Simulation summary

At the rev-vdW-DF2 level, the band of the O-H stretch of weakly hydrogen-bonded OH bonded to Si (the higher in wavenumber of 2 such; 3 modes per cell) at the reacting site before the step O-H* + RuCpEt(CO)2 → O-Ru(C5H5)(CO)2* + C2H6 on hydroxylated α-cristobalite SiO₂(101) (single silanols, 4.9 OH/nm²) (cell covering 1.6 square nanometres) shows a mean length of the stretching bonds of 0.976 Å.